a single Sb adatom on Ni(100) by RPBE (remark: not checked against measurements) -> adsorption energy from the free atom (negative if bound) -3.975 eV
amorphous gallium zinc oxide with an atomic Ga:Zn ratio of 2:1, Ga atom (bonded to 5 O; 3.84 Å from the defect) at interstitial H (charge -1; as H on metal; nearest metals Ga at 1.6 Å, Zn at 2.1 Å, Ga at 2.3 Å, Ga at 2.9 Å and Ga at 3.1 Å) by r²SCAN (remark: not checked against measurements; a learned potential made the glass; usually not the lowest form at this charge; includes a lasting rearrangement of the glass; without the cell's charged background, about 0.2 eV higher per unit of positive charge; with the core hole its sign may differ) -> initial-state Ga 1s binding-energy shift (relative to its element's mean in the defect-free film) 0.01 eV, initial-state Ga 1s binding-energy shift (relative to the same atom without the defect) 0.10 eV